Computed values

Crystal  Space group  Case  Functional  Remark  Result
KBaMnUO6  P4/nmm  -  r2SCAN  -  cell volume per atom 14.3 Å3/atom
Ba4Sc3TcO12  Im-3m  -  r2SCAN  -  ρ 5.77 g/cm3; ΔE vs. competing phases -43 meV atom⁻¹; E_coh 6.12 eV per atom
Ta8Pt2C7  R-3m  -  r2SCAN  -  formation energy -0.65 eV per atom
Ni2PtGa  I-4m2  -  r2SCAN  -  formation energy -0.36 eV per atom
Sc4Hf4SnC6  P2/m  -  r2SCAN  -  cell volume per atom 15.9 Å3/atom
HfTaTc2(111)  Fm-3m  -  r2SCAN  -  surface energy γ 3.17 J m-2
V2RuPd(001)  P4/nmm  -  r2SCAN  -  surface energy γ 1.30 J m-2
Cu2Ni2Mo3O12  Pnma  -  r2SCAN  -  total magnetic moment per atom 0.00 μB/atom
HfSb2  P4/nmm  face: (0 0 1), rich: Sb  r2SCAN+rVV10  -  (001) surface energy γ for the lowest-energy termination at the antimony-rich limit 0.57 J m-2
ScNi3Cu2(11-23)  R3m  no spin  r2SCAN  -  surface energy γ 2.06 J m-2
Sc2Sn3Br12  Ia-3d  -  HSE06  -  calculated band gap E_g 3.51 eV
Li31Zr16N31  Cm  -  r2SCAN  -  incompressibility 137 GPa
Sc13N15  I4mm  -  r2SCAN  -  ρ 3.75 g/cm3; ΔE vs. competing phases 56 meV atom⁻¹; E_coh 6.40 eV per atom
CrSi11O25  C2  (001) surface, no spin  r2SCAN  may be polar  surface energy γ 2.05 J m-2
WIr4Bi  I4/mmm  -  r2SCAN  -  G-modulus 67 GPa; elastic modulus (E) 166 GPa
GaGeS2  P-3m1  -  r2SCAN+D4  -  total magnetic moment per atom 0.00 μB/atom